DFT results

crystal  system  theory  remark  N 1s core-electron binding energy (CEBE) from the adsorbate-free substrate's vacuum level on a scale anchored to one measured line [eV]  N 1s binding energy shift relative to the substrate peak [eV]  final-state term of ΔEB(N 1s) relative to the substrate peak [eV]
β-Si3N4(10-10) with 4.5 NH2 and 4.5 NH per nm²  surface N atom (bonded to 2 H, and to O of the adsorbate; donating an H bond to N; 0.5 Å above the adsorbate-free surface's top heavy atom) beside reacted atomic O (turned into H2NO (with NH2 from the slab, on Si)), coverage 0.76 per nm²  r2SCAN ΔSCF on r2SCAN+rVV10 geometries  its lab check passed, but had no case like this; other products may be lower; less sure, as electrons probably drifted into a level that the hole pulls down  404.77  3.42  1.09